First-principles data

When La3AsO3 in No. 148 is calculated with r²SCAN shifted to the HSE06 gap, the static index of refraction (electronic only) is 2.48, the optical dielectric constant is 6.16, the index of refraction n for 589 nm light is 2.55, the birefringence Δn at long wavelengths is 0.028, the optical birefringence at 589 nm is 0.265 and the direct absorption edge (α = 1 μm⁻¹) is 1.49 eV.
When BaAg2RuCl8 in No. 2 is calculated with r²SCAN+rVV10 shifted to the HSE06 gap, the static index of refraction (electronic only) is 2.65, the optical dielectric constant is 7.04, the index of refraction n for 589 nm light is 1.83, the birefringence Δn at long wavelengths is 0.446, the optical birefringence at 589 nm is 0.106 and the direct absorption edge (α = 1 μm⁻¹) is 0.91 eV.
When Ca7SBr12 in R-3 is calculated with r²SCAN+rVV10 shifted to the HSE06 gap, the static index of refraction (electronic only) is 1.78, the optical dielectric constant is 3.16, the index of refraction n for 589 nm light is 1.81, the birefringence Δn at long wavelengths is 0.006, the optical birefringence at 589 nm is 0.006 and the Abbe coefficient is 34.
When CuPdScO4 in No. 74 is calculated with r²SCAN shifted to the HSE06 gap, the static index of refraction (electronic only) is 3.66, the optical dielectric constant is 13.4, the index of refraction n for 589 nm light is 3.22, the birefringence Δn at long wavelengths is 0.873, the optical birefringence at 589 nm is 1.868 and the direct absorption edge (α = 1 μm⁻¹) is 1.09 eV.
When Ba2MgSb2 in No. 72 is calculated with r²SCAN+rVV10 shifted to the HSE06 gap, the static index of refraction (electronic only) is 2.97, the optical dielectric constant is 8.84, the index of refraction n for 589 nm light is 3.58, the birefringence Δn at long wavelengths is 0.138, the optical birefringence at 589 nm is 0.333 and the direct absorption edge (α = 1 μm⁻¹) is 1.25 eV.
When KCaBeCl5 in No. 15 is calculated with r²SCAN+rVV10 shifted to the HSE06 gap, the static index of refraction (electronic only) is 1.63, the optical dielectric constant is 2.66, the index of refraction n for 589 nm light is 1.65, the birefringence Δn at long wavelengths is 0.014, the optical birefringence at 589 nm is 0.014 and the Abbe coefficient is 50.
We ran r²SCAN+rVV10 shifted to the HSE06 gap on CsSr2PuCl8 in No. 47 and found that its static index of refraction (electronic only) is 1.67, its optical dielectric constant is 2.80, its index of refraction n for 589 nm light is 1.69, its birefringence Δn at long wavelengths is 0.018, its optical birefringence at 589 nm is 0.019 and its Abbe coefficient is 55.
When C10H20N2NiS4 in No. 14 is calculated with r²SCAN+rVV10 shifted to the HSE06 gap, the static index of refraction (electronic only) is 1.80, the optical dielectric constant is 3.23, the index of refraction n for 589 nm light is 1.85, the birefringence Δn at long wavelengths is 0.200, the optical birefringence at 589 nm is 0.228 and the Abbe coefficient is 21.
When Na14Cd2O9 in P-3 is calculated with r²SCAN shifted to the HSE06 gap, the static index of refraction (electronic only) is 1.72, the optical dielectric constant is 2.95, the index of refraction n for 589 nm light is 1.80, the birefringence Δn at long wavelengths is 0.001, the optical birefringence at 589 nm is 0.001 and the Abbe coefficient is 8.8.
When Na2Ni2NpS4 in No. 12 is calculated with r²SCAN shifted to the HSE06 gap, the static index of refraction (electronic only) is 2.75, the optical dielectric constant is 7.54, the index of refraction n for 589 nm light is 3.86, the birefringence Δn at long wavelengths is 0.746, the optical birefringence at 589 nm is 2.283 and the direct absorption edge (α = 1 μm⁻¹) is 1.95 eV.
We ran r²SCAN shifted to the HSE06 gap on MgCd2As2 in No. 164 and found that its static index of refraction (electronic only) is 3.84, its optical dielectric constant is 14.7, its index of refraction n for 589 nm light is 4.49, its birefringence Δn at long wavelengths is 0.262, its optical birefringence at 589 nm is 0.375 and its direct absorption edge (α = 1 μm⁻¹) is 0.68 eV.
We ran r²SCAN+rVV10 shifted to the HSE06 gap on Tl4Nd3BiS8 in No. 166 and found that its static index of refraction (electronic only) is 2.79, its optical dielectric constant is 7.76, its index of refraction n for 589 nm light is 3.10, its birefringence Δn at long wavelengths is 0.020, its optical birefringence at 589 nm is 0.021 and its direct absorption edge (α = 1 μm⁻¹) is 2.54 eV.